Simulation summary

## Te2SO7 in Pmn21
r2SCAN results
refractive index n<sub>a</sub> (E ∥ a): 1.970
refractive index for polarisation parallel to the b-axis: 1.943
refractive index for light polarized along the c axis: 1.966

## lanthanum indium oxide in P6<sub>3</sub>cm, no. 185
r2SCAN results
n (E ⊥ c): 2.046
refractive index for light polarized along the c axis: 2.044